Ge, pair made of a substitutional N atom and a substitutional Sn atom (N_Ge–Sn_Ge), at the measured lattice, charge 0, C3v symmetry
functional: PBEsol
N–Ge separation averaged over 3 neighbours of the defect's nitrogen atom (64-site supercell, single-k-point sampling): 2.096 Å

GaP, Zr on the Ga site (Zr_Ga), charge -1, spin 1, about Td symmetry, nucleus: P with 4 Ga at 2.35 to 2.37 Å, 4.53 Å from the atom with the most spin, mean of 12 alike
functional: r2SCAN on HSE06 geometries
remark: the isotropic part lacks core polarization
³¹P isotropic hyperfine interaction a_iso: -1.49 MHz
b(³¹P) (A∥ = a + 2b): 0.57 MHz

amorphous In-Ga-Zn-O (In:Ga:Zn = 2:1:2), In atom (bonded to 5 O at 2.09 to 2.25 Å), defect-free, quenched sample 6
functional: r2SCAN
remark: such values missed their lab check, which had only other elements; a learned potential made the glass
QCC C_Q for In-115: 159 MHz
asymmetry parameter η of the electric field gradient tensor: 0.85

aqueous [WO₂F₃(H₂O)]⁻,H⁺/[WOF₃(OH)(H₂O)]⁻ couple (one e⁻)
functional: PBE0-D3(BJ)/SMD//B3LYP-D4 with 12 explicit outer waters
remark: the method's mean absolute error on like measurements is 0.19 V
standard electrode potential relative to the standard hydrogen electrode (SHE): -0.42 V